DFT results

B2GP-PLYP-D3(BJ)//ωB97X-D3(BJ) gives the gas-phase dissociation PdCp(OH) → PdCp + OH (remark: not checked against measurements; a ground state's spin is unsure; a structure keeps a stray imaginary mode) a bond cleavage energy at 0 K of 2.70 eV.
ωB97M-V//ωB97X-D3(BJ) predicts that SbF₂Br → SbFBr + F (gas phase) (remark: not checked against measurements) has a bond cleavage energy at 0 K of 4.71 eV.
r2SCAN-D4//ωB97X-D3(BJ) predicts that the gas-phase dissociation ZnEtI → ZnEt + I (remark: not checked against measurements) has a bond cleavage energy at 0 K of 3.41 eV.
B2GP-PLYP-D3(BJ)//ωB97X-D3(BJ) predicts that ScCl₂(SH) → ScCl(SH) + Cl (gas phase) (remark: not checked against measurements) has a bond cleavage energy at 0 K of 5.26 eV.
ωB97M-V//ωB97X-D3(BJ) predicts that the gas-phase dissociation PdH2 → PdH + H (remark: not checked against measurements; a species has a lower, rearranged form) has a bond cleavage energy at 0 K of 1.08 eV.
PBE0-D3(BJ)//ωB97X-D3(BJ) gives the gas-phase dissociation AlH2(AsH3) → AlH2 + AsH3 (remark: not checked against measurements) a bond cleavage energy at 0 K of 0.53 eV.
r2SCAN-D4//ωB97X-D3(BJ) gives MnF₄ → MnF₃ + F (gas phase) (remark: not checked against measurements) a bond cleavage energy at 0 K of 3.08 eV.
r2SCAN-D4//ωB97X-D3(BJ) predicts that MoO₂Cl → MoOCl + O (gas phase) (remark: not checked against measurements) has a bond cleavage energy at 0 K of 6.47 eV.
PBE0-D3(BJ)//ωB97X-D3(BJ) predicts that the gas-phase dissociation Rh(CO)(PMe3) → Rh(PMe3) + CO (remark: not checked against measurements) has a bond cleavage energy at 0 K of 1.90 eV.
CCSD(T)//ωB97X-D3(BJ) predicts that the gas-phase dissociation TeH(NEtMe) → TeH + NEtMe (remark: not checked against measurements) has a bond cleavage energy at 0 K of 1.69 eV.
PBE0-D3(BJ)//ωB97X-D3(BJ) predicts that the gas-phase dissociation MoCp2Me2 → MoCp2Me + CH3 (remark: not checked against measurements) has a bond cleavage energy at 0 K of 1.79 eV.
ωB97M-V//ωB97X-D3(BJ) gives the gas-phase dissociation ZrMeCl3 → ZrMeCl2 + Cl (remark: not checked against measurements) a bond cleavage energy at 0 K of 5.10 eV.
PBE0-D3(BJ)//ωB97X-D3(BJ) gives the gas-phase dissociation RuMeCl → RuMe + Cl (remark: not checked against measurements; a ground state's spin is unsure) a bond cleavage energy at 0 K of 3.70 eV.
PBE0-D3(BJ)//ωB97X-D3(BJ) predicts that GaCl(NH₂)₂ → Ga(NH₂)₂ + Cl (gas phase) (remark: not checked against measurements) has a bond cleavage energy at 0 K of 4.51 eV.
PBE0-D3(BJ)//ωB97X-D3(BJ) gives the gas-phase dissociation CuFCl → CuF + Cl (remark: not checked against measurements) a bond cleavage energy at 0 K of 3.03 eV.
B2GP-PLYP-D3(BJ)//ωB97X-D3(BJ) gives the gas-phase dissociation SnCl3(SMe) → SnCl3 + SMe (remark: not checked against measurements) a bond cleavage energy at 0 K of 2.75 eV.
B2GP-PLYP-D3(BJ)//ωB97X-D3(BJ) gives the gas-phase dissociation MgCpBr → MgBr + Cp (remark: not checked against measurements) a bond cleavage energy at 0 K of 3.58 eV.
PBE0-D3(BJ)//ωB97X-D3(BJ) gives GaFCl₂ → GaCl₂ + F (gas phase) (remark: not checked against measurements) a bond cleavage energy at 0 K of 4.99 eV.
r2SCAN-D4//ωB97X-D3(BJ) gives the gas-phase dissociation V(O)Me → VMe + O (remark: not checked against measurements) a bond cleavage energy at 0 K of 6.58 eV.
B2GP-PLYP-D3(BJ)//ωB97X-D3(BJ) gives vapor-phase CH₂SH splitting into neutral CH₂ and SH fragments (parent molecule: sulfanylmethyl radical) (remark: not checked against measurements) a bond cleavage energy at 0 K of 3.75 eV.
PBE0-D3(BJ)//ωB97X-D3(BJ) predicts that the gas-phase dissociation c-C4H8 → C4H7 (SMILES [CH]1CCC1) + H (parent molecule: cyclobutane) (remark: not checked against measurements) has a bond cleavage energy at 0 K of 4.02 eV.
ωB97M-V//ωB97X-D3(BJ) gives vapor-phase AlCl₂(NCO) splitting into neutral AlCl₂ and NCO fragments (remark: not checked against measurements) a bond cleavage energy at 0 K of 5.21 eV.
ωB97M-V//ωB97X-D3(BJ) predicts that the gas-phase dissociation HfCpH3 → HfCpH2 + H (remark: not checked against measurements) has a bond cleavage energy at 0 K of 3.38 eV.
ωB97M-V//ωB97X-D3(BJ) gives the gas-phase dissociation BMe(NH2)2 → BMe(NH2) + NH2 (remark: not checked against measurements) a bond cleavage energy at 0 K of 5.52 eV.